Simulation summary

[PET-OMAD-S (machine-learned potential)] CrOsRu4Ta6 [Immm], at 3 GPa: cell volume per atom = 15 Å³ per atom
[WC] ReS4Sn [Pmma] (remark: doubtful: the cells may differ in a second way, such as a distortion that only some of them made, so their differences needn't come from the stated change): cell volume per atom = 20 Å³ per atom
[MACE-MPA-0 (machine-learned potential)] NbRu3VW [P4mm]: cell volume per atom = 15 Å³ per atom
[MS0] HgLiNaTe2 [I-4m2]: cell volume per atom = 29 Å³ per atom
[PET-OMat-S (machine-learned potential)] CuIn4O7 [C2/m], at 4 GPa: cell volume per atom = 14 Å³ per atom
[SevenNet-l3i5 (machine-learned potential)] Y4RuNi3 [I4/mmm], I4/mmm order with 50% unlike pairs: cell volume per atom = 20 Å³ per atom
[DFT-LDA] Ge2HfTaW2 [P4mm]: cell volume per atom = 16 Å³ per atom
[r2SCAN meta-GGA] CuInMgNi [F-43m]: cell volume per atom = 15 Å³ per atom
[BEEF-vdW] YSeH [P-6m2]: cell volume per atom = 17 Å³ per atom
[HSE06 hybrid DFT] AlCuSTe [Ama2]: cell volume per atom = 23 Å³ per atom
[HSE06+D3] Al3In3Se2Te4 [Cm], -0.5% biaxial strain in the (001) plane: cell volume per atom = 32 Å³ per atom
[DFT (PBEsol)] CSi2Sn9 [P3m1]: cell volume per atom = 29 Å³ per atom
[MACE-MPA-0 (machine-learned potential)] CoPtIr2Ge2Si6 [Pm], -3% biaxial strain in the (001) plane: cell volume per atom = 15 Å³ per atom
[DFT (PBEsol)] ordered Zr0.5Ti0.5N [C2], -4.5% biaxial strain in the (010) plane: cell volume per atom = 10 Å³ per atom
[MACE-MPA-0+D3(BJ) (machine-learned potential)] I2OS [P21/c], at 1 GPa: cell volume per atom = 29 Å³ per atom
[r2SCAN+D3(BJ)] ordered Hf0.5Zr0.5I2Cl [C2], -1% biaxial strain in the (001) plane: cell volume per atom = 35 Å³ per atom
[MACE-MPA-0 (machine-learned potential)] Ta2CrZn [P4/mmm]: cell volume per atom = 15 Å³ per atom
[PET-OMat-S (machine-learned potential)] RuRhCo6 [Pmm2], -1% biaxial strain in the (001) plane: cell volume per atom = 12 Å³ per atom
[r2SCAN meta-GGA] Hg2Mg2Sr [I4/mmm], +0.8% biaxial strain in the (100) plane: cell volume per atom = 26 Å³ per atom
[r2SCAN meta-GGA] BaLaN [P4/nmm]: cell volume per atom = 32 Å³ per atom
[rev-vdW-DF2] ordered Mg0.5Zn0.5GeO2 [Pmm2]: cell volume per atom = 16 Å³ per atom
[r2SCAN+rVV10] As3Mo2 [C2/m], +2% uniaxial strain along [001]: cell volume per atom = 17 Å³ per atom
[HSE06 hybrid DFT] CoMoAs2 [P63/mmc]: cell volume per atom = 15 Å³ per atom
[r2SCAN meta-GGA] LaMn2O7Sr2 [I4mm], no spin: cell volume per atom = 12 Å³ per atom